Task: estimate the HSEsol+SOC result for rhombohedral BaPd₂Ga (space group R3̄m, rhombohedral).
Answer: average DOS within approximately ±0.2 eV of the Fermi level 0.411 states/eV per atom and average Fermi velocity 5.947 10⁵ m/s

Task: estimate the GGA-PBEsol result for a cubic LaYAgZn(110) slab (space group F4̄3m, cubic) (12.9 Å slab).
Answer: average DOS within approximately ±0.2 eV of the Fermi level 1.073 states/eV per atom

Task: estimate the GGA-PBEsol result for a (101̄0)-oriented film of Sc₃RuPt₂ (~12 Å slab cut parallel to the {211} planes of the cubic parent structure).
Answer: average DOS within approximately ±0.2 eV of the Fermi level 0.509 states/eV per atom

Task: estimate the r²SCAN result for a tetragonal Ca₆ZnGa(100) slab (space group I4/mmm, tetragonal) (5.2 Å slab).
Answer: average DOS within approximately ±0.2 eV of the Fermi level 0.738 states/eV per atom

Q: What does r2SCAN+rVV10 give for a hexagonal LiYbPb(112̄0) slab (space group P6̄m2, hexagonal) (9.7 Å slab) (remark: doubtful)?
A: The average DOS within approximately ±0.2 eV of the Fermi level is 4.794 states/eV per atom.

Task: estimate the DFT-LDA result for monoclinic Ta₂WGe₃Si₃ (space group C2, monoclinic).
Answer: average DOS within approximately ±0.2 eV of the Fermi level 0.274 states/eV per atom

Task: estimate the HSEsol result for hexagonal NbCrSi (space group P6̄2m, hexagonal).
Answer: average DOS within approximately ±0.2 eV of the Fermi level 0.355 states/eV per atom

Q: What does HSE06+D3(BJ) give for an atomically thin sheet of monoclinic Cu₂Sb₂Se₅ (space group C2/m, monoclinic) (2 ML)?
A: The average DOS within approximately ±0.2 eV of the Fermi level is 0.441 states/eV per atom.

Q: What does GGA-PBEsol give for a L12 VCo₃(111) slab (6.0 Å slab) (remark: doubtful)?
A: The average DOS within approximately ±0.2 eV of the Fermi level is 1.165 states/eV per atom, the spin polarization ratio near the Fermi energy is -68.23 % and the highest spin moment of any atom is 1.156 μB.

Q: What does BEEF-vdW give for a (101̄0)-oriented film of VNi₃ (ca. 8 Å thick, outermost nickel exchanged for copper)?
A: The average DOS within approximately ±0.2 eV of the Fermi level is 0.799 states/eV per atom.

Task: estimate the DFT-LDA result for a sheet of Ta5Se2 (space group I4/mmm) (1 layer).
Answer: average DOS within approximately ±0.2 eV of the Fermi level 0.703 states/eV per atom

Q: What does PBEsol+SOC give for the (11-20) surface of UCu2P2 (space group P-3m1) (5.8 Å film)?
A: The average DOS within approximately ±0.2 eV of the Fermi level is 1.046 states/eV per atom, the highest spin moment of any atom is 1.925 μB and the largest orbital moment magnitude on any atom is 2.348 μB.

Task: estimate the HSE result for the (100) surface of W2Al5 (space group P4/mbm) (13.7 Å film) (remark: doubtful).
Answer: average DOS within approximately ±0.2 eV of the Fermi level 0.392 states/eV per atom

Q: What does HISS give for a tetragonal MnFe₂Ni(110) slab (space group P4mm, tetragonal) (3.4 Å slab)?
A: The average DOS within approximately ±0.2 eV of the Fermi level is 0.254 states/eV per atom, the spin polarization ratio near the Fermi energy is -3.14 % and the highest spin moment of any atom is 4.204 μB.

Q: What does r2SCAN+rVV10 give for an orthorhombic Ti₂RuCoSi₂(010) slab (space group Pmn2₁, orthorhombic) (12.2 Å slab)?
A: The average DOS within approximately ±0.2 eV of the Fermi level is 0.749 states/eV per atom.

Q: What does MGGAC give for a (0001)-oriented film of NbAu₄ (≈12-Å-thick layer, film plane {111} in the underlying cubic frame, outermost Au exchanged for Ni)?
A: The average DOS within approximately ±0.2 eV of the Fermi level is 0.893 states/eV per atom, the spin polarization ratio near the Fermi energy is -42.12 % and the highest spin moment of any atom is 1.023 μB.